Within PBEsol, a neutral Ir-on-La antisite in La3IrNi2Sn3 (space group P31m) (27-atom cell) is found to have a DOS within ~0.4 eV of E_F of 0.563 states/eV per atom.
Within revTPSS, a manganese substitutional on tungsten (14-fold site) in TaW7 (space group Pm-3, no. 200) (7.14% Mn) is found to have a DOS within ~0.4 eV of E_F of 0.559 states/eV per atom.
A neutral Pd vacancy (next to 1 In, 7 Pd and 3 Sn) in Pd8InSn2 (space group Immm) (33-atom cell, from the pure elements) was studied in SevenNet-l3i5 (machine-learned potential), where its formation energy equals 0.9 eV.
A neutral titanium monovacancy in MgTi2Pd9 (space group P4/mmm, no. 123) (48-atom cell) was studied in HSE06, where its DOS within ~0.4 eV of E_F equals 0.528 states/eV per atom.
A germanium substitutional on tin (site 1 of 2) in Pd12CuSn3 (space group P4/mmm, no. 123) (1 in 6) was studied in r2SCAN, where its a-axis length equals 3.930 Å, its c-axis lattice parameter equals 16.07 Å, its ⟨d⟩ from the doped site to its 12 NNs equals 2.801 Å and its change in average atomic volume equals -0.360 %.
Within PBEsol, Ba3FeTaNbO9 (space group P3m1) is found to have a B_0 of 156 GPa.
Within r²SCAN+D3(BJ), a sheet of SnGeSSe3 (space group Cm) (2 layers) is found to have an average nearest-neighbour interatomic distance of 2.540 Å, a thickness between the outermost atoms of 9.363 Å and an average layer spacing d_avg of 6.136 Å.
Within vdW-DF-C09, Cu4CrSe4 (space group I-42m, no. 121) is found to have a DOS within ~0.4 eV of E_F of 0.438 states/eV per atom, an electron spin polarization in an energy window around E_F of 90.35 % and a largest on-site spin moment of 2.346 μ_B.
A sulfur substitutional on oxygen (next to 2 Bi) in Bi6MoO12 (space group R-3, no. 148) (1 in 24) was studied in HSE06 (remark: doubtful: the cells may differ in a second way, such as a distortion that only some of them made, so their differences needn't come from the stated change), where its substitution energy E_sub equals 2.1 eV.
Zr3SSe3Te2 (space group Cm, no. 8) was studied in optB88-vdW (remark: doubtful: it includes the strain energy of another functional's geometry), where its E_form equals -1.4 eV/atom.
Within HSE06, Ba2MgSeO6 (space group Fm-3m) is found to have a computed energy gap of 2.9 eV.
Within vdW-DF3-opt1, BeHgS2 (space group Pmn21, no. 31) is found to have a harmonic average of the effective mass of holes over crystal directions of 0.931 m_e.